We ran DFT-PBEsol on Ag2SrS2 (space group P-3m1) (remark: without LO-TO splitting) and found that its highest-frequency Γ mode without LO–TO splitting is 260 cm-1. When AuSr2P (space group R3m) is calculated with DFT-r2SCAN, the density is 5.245 g/cc, the mean nearest-neighbor separation is 3.088 Å, the lattice constant a is 4.440 Å, the cell length c is 22.43 Å and the shortest distance between gold and a neighbouring atom is 3.352 Å. Experimentally, unstrained ZrSi (B27, Pnma) has a band gap of 0 eV (metallic, no gap). When beta-ZrSi (space group Cmcm) (+3% equibiaxial strain in (010), other strain components zero) is calculated with DFT-HSE06, the calculated band-gap energy is 0.00 eV. We ran DFT-PBEsol on Pt2ZrSr (space group P4/mmm) and found that its lowest ω_opt(Γ) (< 0 if imaginary) is 73.56 cm-1, its phonon-limited basal-plane resistivity at 300 K is 14.69 μΩ cm, its phonon-induced electrical resistivity in the c direction at 300 K is 24.93 μΩ cm, its electron-phonon coupling constant λ is 0.293 and its electron mean free path λ (300 K) is 8.852 nm. When RhPd3Ti4La2 (space group Amm2) is calculated with DFT-HSE06, the volume per atom is 20.5 A^3/atom. When HfLaAs (space group P4/nmm) is calculated with SCAN, the near-Fermi-level density of states (DOS, window half-width ≈ 0.2 eV) is 0.683 states/eV per atom. We ran WC on RhNaCl6 (space group R-3) and found that its volume per atom is 22.5 A^3/atom. We ran DFT-PBEsol on TaSb2 (space group I4/mmm) and found that its near-Fermi-level density of states (DOS, window half-width ≈ 0.2 eV) is 0.514 states/eV per atom, its polarization-averaged intraband plasma energy is 6.713 eV, its ħω_p,ab is 6.851 eV, its Drude plasma frequency for light polarized along c is 6.430 eV, its mean ρ_0 × λ over crystal directions is 9.795 10⁻¹⁶ Ω m² and its resistivity–mean free path product in the basal plane is 9.288 10⁻¹⁶ Ω m². We ran SevenNet-0 (machine-learned potential) on CrV7 (space group P-4m2) and found that its enthalpy of formation is -0.05 eV atom⁻¹. We ran DFT-HSE06 on InGa3P4 (space group Pm) (at 3 GPa) (remark: without LO-TO splitting) and found that its highest-frequency Γ mode without LO–TO splitting is 404 cm-1. We ran DFT-PBEsol on LaY3Ni4 (space group Cm) and found that its enthalpy of formation is -0.38 eV atom⁻¹. When VRbCl3 (space group P6_3/mmc) is calculated with PBE0 (remark: not the ground state), the net magnetization is 0.60 Bohr magnetons per atom.